Task: estimate the RPBE//rev-vdW-DF2 result for the reaction Pt(CH3)3(Cp)* → Pt(CH2)(CH3)2(Cp)* + H* on Si-terminated PtSi(011) (axes b < a < c) precovered with 5.7 I per nm² (simulation cell of 1.58 nm² in the surface plane) (remark: it binds differently on the clean surface).
Answer: change in apparent activation energy relative to the clean surface, both measured from the gas phase 1.96 eV

Q: What does r²SCAN+rVV10//rev-vdW-DF2 give for the dissociation of adsorbed HCOOH into COOH* and H* on Ru(10-15) bearing 1.2 2,3-dimethyl-1,3-butadiene per nm² (1.69 nm² cell, dmbd: 2,3-dimethylbutadiene) (remark: the same calculation in rev-vdW-DF2 missed its lab check on clean surfaces' barriers; the clean surface was searched harder than the layer; the clean surface's cell may differ in width; the clean surface's value is doubtful)?
A: The change in apparent activation energy relative to the clean surface, both measured from the gas phase is 0.33 eV.

Q: What does optB88-vdW//rev-vdW-DF2 give for the reaction AlI3* → AlI2* + I* on Al/Ni-terminated NiAl(110) precovered with 3.7 (Cp) per nm² (1.64 nm² cell) (remark: the same calculation in rev-vdW-DF2 missed its lab check on clean surfaces' barriers; the barrier may be too high, as the path starts above the reactants' lowest state; the saddle has no imaginary mode on a rigid slab; it binds differently on the clean surface; the clean surface's cell may differ in width; the clean surface's value is doubtful)?
A: The change in apparent activation energy relative to the clean surface, both measured from the gas phase is 2.03 eV.

Q: What does optB88-vdW//rev-vdW-DF2 give for the reaction TiCpCl3* → Ti(cyclo[CCHCHCHCH])Cl3* + H* on Al-terminated γ-TiAl(110) precovered with 5.8 C2H5 per nm² (1.37 nm² cell) (remark: the same calculation in rev-vdW-DF2 missed its lab check on clean surfaces' barriers; the surface itself rearranges; may include a further rebuilding of the surface; it binds differently on the clean surface)?
A: The change in apparent activation energy relative to the clean surface, both measured from the gas phase is 1.91 eV.

Q: What does rev-vdW-DF2 give for the reaction Rh(MeCp)(chd)* + O* → Rh(cyclo[C(CH2)CHCHCHCH])(chd)* + OH* on Rh(211) precovered with 7.9 O per nm² (1.78 nm² cell, chd: 1,3-cyclohexadiene) (remark: this method missed its lab check on clean surfaces' barriers; the layer rearranges into a higher form than its reference, and a lower one may exist; it binds differently on the clean surface; the clean surface's cell may differ in width)?
A: The change in apparent activation energy relative to the clean surface, both measured from the gas phase is 2.75 eV.

Q: What does optB88-vdW//rev-vdW-DF2 give for the elementary step CH3CH(CH3)OH* → CH3CH(CH2)OH* + H* on C6H6-covered Mo(110) with 1.7 preadsorbed C6H6 per nm² (simulation cell of 1.75 nm² in the surface plane) (remark: the same calculation in rev-vdW-DF2 missed its lab check on clean surfaces' barriers; the clean surface's cell may differ in width)?
A: The change in apparent activation energy relative to the clean surface, both measured from the gas phase is 0.40 eV.

Task: estimate the RPBE//rev-vdW-DF2 result for the decomposition of SiH3N(CH3)2* to SiH2N(CH3)2* + H* over silicon-terminated C54 TiSi2(111) with additional preadsorbed silicon (8.8 atoms/nm²) (simulation cell of 1.36 nm² in the surface plane) (remark: it binds differently on the clean surface).
Answer: change in apparent activation energy relative to the clean surface, both measured from the gas phase 0.89 eV

Q: What does r²SCAN+rVV10//rev-vdW-DF2 give for the reaction CH3CH2I* → CH2CH2I* + H* on Ir(111) precovered with 2.5 Me-amd per nm² (1.61 nm² cell, Me-amd: N,N'-dimethylacetamidinate) (remark: the same calculation in rev-vdW-DF2 missed its lab check on clean surfaces' barriers; the clean surface's cell may differ in width)?
A: The change in apparent activation energy relative to the clean surface, both measured from the gas phase is 1.08 eV.

Task: estimate the RPBE//rev-vdW-DF2 result for the decomposition of SiHCl3* to SiHCl2* + Cl* over silicon-terminated Mo3Si(110) with preadsorbed iodine (5.9 atoms/nm²) (simulation cell of 1.35 nm² in the surface plane) (remark: the layer rearranges into a higher form than its reference, and a lower one may exist; only an estimate, as no saddle converged; it binds differently on the clean surface; the clean surface's value is doubtful).
Answer: change in apparent activation energy relative to the clean surface, both measured from the gas phase 3.16 eV

Task: estimate the r²SCAN+rVV10//rev-vdW-DF2 result for the Si3H8* + I* → SiH3SiH2SiH2* + HI* step on Si-terminated NbSi2(10-12) bearing an I precoverage of 5.2 atoms per nm² (simulation cell of 1.53 nm² in the surface plane) (remark: the same calculation in rev-vdW-DF2 missed its lab check on clean surfaces' barriers; the barrier may be too high, as the path starts above the reactants' lowest state; the surface itself rearranges; it binds differently on the clean surface; the clean surface's value is doubtful).
Answer: change in apparent activation energy relative to the clean surface, both measured from the gas phase 1.81 eV

Q: What does optB88-vdW//rev-vdW-DF2 give for the dissociation of adsorbed SiH3CH3 into adsorbed SiH2CH3 and adsorbed H on the Si-terminated (011) surface of MnP-type RhSi (b < a < c setting) precovered with 10.1 F per nm² (simulation cell of 1.58 nm² in the surface plane) (remark: the same calculation in rev-vdW-DF2 missed its lab check on clean surfaces' barriers; the layer has a lower arrangement that the search missed; the surface itself rearranges; counts from the reactant's rearranged layer; may include a further rebuilding of the surface; the barrier may be too low, as DFT didn't follow the whole path; it binds differently on the clean surface)?
A: The change in apparent activation energy relative to the clean surface, both measured from the gas phase is -0.17 eV.

Q: What does rev-vdW-DF2 give for the reaction ScCp2Cl* → Sc(cyclo[CCHCHCHCH])CpCl* + H* on Al/Sc-terminated Al3Sc(111) precovered with 6.9 Cl per nm² (2.03 nm² cell) (remark: this method missed its lab check on clean surfaces' barriers)?
A: The change in apparent activation energy relative to the clean surface, both measured from the gas phase is 0.82 eV.

Q: What does RPBE//rev-vdW-DF2 give for the reaction Si2Cl6* → 2 SiCl3* on Co/Si-terminated CoSi(100) precovered with 3.4 CO per nm² (simulation cell of 1.17 nm² in the surface plane) (remark: only an estimate, as no saddle converged)?
A: The change in apparent activation energy relative to the clean surface, both measured from the gas phase is 1.62 eV.

Q: What does optB88-vdW//rev-vdW-DF2 give for the reaction Al(CH3)3* → Al(CH3)2* + CH3* on the Al/Rh termination of RhAl(110) precovered by CH2CHCH2 at 3.0 per nm² (simulation cell of 1.01 nm² in the surface plane) (remark: the same calculation in rev-vdW-DF2 missed its lab check on clean surfaces' barriers; the barrier may be too high, as the path starts above the reactants' lowest state; the saddle has no imaginary mode on a rigid slab; the layer rearranges into a higher form than its reference, and a lower one may exist; the clean surface's value is doubtful)?
A: The change in apparent activation energy relative to the clean surface, both measured from the gas phase is 0.95 eV.

Task: estimate the r²SCAN+rVV10//rev-vdW-DF2 result for cleavage of RuCl4* into RuCl3* and Cl* on CsCl-structured RuSi(110) with Ru/Si termination and 6.2 preadsorbed Cl per nm² (simulation cell of 0.97 nm² in the surface plane) (remark: the same calculation in rev-vdW-DF2 missed its lab check on clean surfaces' barriers; the saddle has no imaginary mode on a rigid slab; the surface itself rearranges; the layer rearranges into a higher form than its reference, and a lower one may exist; the search may have missed a lower arrangement of the layer; may be bound too weakly, as this method favours another spin).
Answer: change in apparent activation energy relative to the clean surface, both measured from the gas phase 2.22 eV

Task: estimate the optB88-vdW//rev-vdW-DF2 result for the surface step Si2H6* + Cl* → SiH3SiH2* + HCl* on the Ni/Si-terminated NiSi(111) surface at a preadsorbed Cl coverage of 6.9 nm⁻² (simulation cell of 1.16 nm² in the surface plane) (remark: the same calculation in rev-vdW-DF2 missed its lab check on clean surfaces' barriers; the surface itself rearranges; it binds differently on the clean surface).
Answer: change in apparent activation energy relative to the clean surface, both measured from the gas phase 0.90 eV